Calculated properties

Formula & System & Method & Remark & ΔE vs. 0.75 BaTiO₃ (perovskite) + 0.25 KTaO₃ (perovskite) [meV per formula unit] \\
\hline
perovskite BaTiO₃ where K substitutes for 2 Ba and Ta substitutes for 2 Ti, per 8 formula units & single quasirandom atomic arrangement, relaxed to σ_ij = 0 & HSE06 on r2SCAN+rVV10 geometries & not checked against measurements & 36.1 \\